When a film of ScAl3C3(0001) on Si(111) is calculated with r2SCAN+rVV10 with HSE06 band edges, the valence offset (film less substrate) is 0.62 eV and the conduction offset (film less substrate) is 0.24 eV. We ran r2SCAN with HSE06 band edges on YPb2/InAlAs2(001) (remark: this method failed its lab check) and found that its electron barrier is 0.25 eV and its hole barrier is 1.11 eV. When a film of PrOBr(001) on NdSF(001) is calculated with r2SCAN+rVV10 with HSE06 band edges (remark: 4f levels left out), the valence offset (film less substrate) is -0.99 eV and the conduction offset (film less substrate) is 2.34 eV. We ran r2SCAN+rVV10 on Fd-3m YPt2(110) on Pn-3m Cu2O(110) and found that its shortest distance across is 2.10 Å. When a film of BaGeO3(001) on CdSnAs2(110) is calculated with r2SCAN+rVV10 with HSE06 band edges, the valence offset (film less substrate) is -3.10 eV. We ran r2SCAN+rVV10 with HSE06 band edges on a film of GaP(100) on Ag2ZnSnS4(001) and found that its valence offset (film less substrate) is 1.15 eV and its conduction offset (film less substrate) is 2.04 eV. When Pnnm PtO2(010) on R-3m Sr3V2O8(01-12) is calculated with r2SCAN+rVV10 with HSE06 band edges, the valence offset (film less substrate) is 1.10 eV and the conduction offset (film less substrate) is -2.02 eV. We ran r2SCAN with hybrid band edges on amorphous La0.8Al0.2O1.29N0.14 on GaN (remark: a learned potential made the glass; this method failed a lab check: barrier for electrons) and found that its electron barrier is 1.671 eV. When the GaAs/Ge(001) heterojunction with P replacing an interfacial Ge atom (sheet concentration of 1.55×10¹⁴ atoms/cm²) is calculated with HSE06, the energy relative to the main interface site (in place of Ge, in the interior of Ge) is 0.17 eV and the energy relative to the main interface site (in place of Ge, in the second atomic layer of Ge) is 0.00 eV. When the crystalline Ru3Sc/amorphous Al2O3 interface, with 2 interfacial O atoms per nm² is calculated with r²SCAN (remark: a learned potential made the glass; this method failed its lab check), the effective work function is 4.217 eV. When InSb(110)/NaScO2(10-14) is calculated with r2SCAN+rVV10, the work of separation is 0.39 J/m², the shortest distance across is 2.21 Å and the interface dipole is 1.27 eV. We ran r2SCAN with hybrid band edges on the amorphous Ti0.8Be0.2O1.1N0.47/GaN heterojunction (remark: a learned potential made the glass) and found that its hole barrier is -0.08 eV. When the crystalline Nb3Ti/amorphous Al2O3 interface is calculated with r²SCAN (remark: a learned potential made the glass), the work function of the parted electrode is 4.408 eV and the unrelaxed work of separation is 3.541 J/m². We ran r2SCAN with HSE06's opening on amorphous SiO2/largely crystalline HfO2 with an oxide layer of 75% Dy and 25% Gd (remark: a learned potential made the glass; 4f levels left out) and found that its calculated slab gap is 4.936 eV. We ran r2SCAN+rVV10 on Imma Ca3GeO(001) on Pm-3m Ca3PN(110) and found that its work of separation is 1.98 J/m², its shortest distance across is 2.32 Å and its interface dipole is 0.78 eV. When PdCoO2(01-12)/NbRuSb(110) is calculated with r2SCAN+rVV10 with HSE06 band edges (remark: this method failed a lab check: a barrier's change between two metals on one substrate), the electron barrier is 0.55 eV and the hole barrier is 0.44 eV. We ran HSE06 on the NiSi(001)/Si(001) contact (remark: an idealized interface; the same calculation in r2SCAN failed its lab check) and found that its electron barrier is 0.90 eV and its hole barrier is 0.25 eV. When Cu(110)/LaTaO4(001) is calculated with r2SCAN+rVV10 (remark: this method failed a lab check: work of separation), the work of separation is 1.00 J/m². We ran r2SCAN with HSE06 band edges on NbN on InP(001) (remark: this method failed a lab check: a barrier's change between two contacts on one III–V crystal; this method failed a lab check: a barrier's change between two nitrides or other such compounds on Si or Ge) and found that its electron barrier is 0.39 eV and its hole barrier is 0.94 eV. We ran r2SCAN+rVV10 with dielectric-dependent hybrid r2SCAN band edges on a film of cubic CuI(110) on CuInS2(101) (remark: this method missed its lab check) and found that its valence offset (film less substrate) is 0.13 eV and its conduction offset (film less substrate) is 1.91 eV. In experiments on the interface of CuI with CuInS2, the valence band offset is 0.1 eV (in size, core-level XPS). When In(101) bonded to fluorite-type ThO2(110) is calculated with r2SCAN+rVV10, the spacing is 2.77 Å. When a film of HfS2(0001) on Rb2PtS2(011) is calculated with r2SCAN+rVV10 with HSE06 band edges, the valence offset (film less substrate) is -0.90 eV and the conduction offset (film less substrate) is -1.46 eV. We ran HSE06 with r2SCAN's spin-orbit shift on the WSi2N4/WSeS vdW heterojunction and found that its calculated lower sheet's gap is 1.904 eV and its calculated upper sheet's gap is 2.730 eV. We ran r²SCAN on LaSi/Si(110), with segregated Zn and found that its interface energy is 0.46 J/m². We ran r2SCAN+rVV10 on Al(110)/Te3SeO8(001) (remark: this method failed a lab check: work of separation) and found that its work of separation is 0.67 J/m². When RhSi/Si(001), with segregated P is calculated with r²SCAN, the interface energy is 1.21 J/m². When Nb3S4(10-10)/AgGaS2(101) is calculated with r2SCAN+rVV10, the shortest distance across is 2.41 Å and the interface dipole is -1.92 eV. We ran r2SCAN+rVV10 on Fm-3m LaBi(100) on P-4m2 InGaP2(112) [zincblende (110)] (remark: this method failed a lab check: work of separation) and found that its work of separation is 0.75 J/m². We ran r2SCAN+rVV10 with HSE06 band edges on NiSi2(111)/CeO2(111) (remark: this method failed a lab check: a barrier's change between two metals on one substrate) and found that its electron barrier is 0.73 eV and its hole barrier is 2.75 eV. We ran r2SCAN+rVV10 on TiSb2(101)/SrAgP(10-10) (remark: this method failed a lab check: work of separation) and found that its work of separation is 1.03 J/m². When CuPd(110) on Nb2O5(111) (B-type pentoxide structure) is calculated with r2SCAN+rVV10, the spacing is 1.80 Å. We ran r2SCAN+rVV10 on Zr2Se(110)/Ni3Ge(110) and found that its work of separation is 4.32 J/m², its shortest distance across is 2.41 Å and its contact potential is -0.79 eV.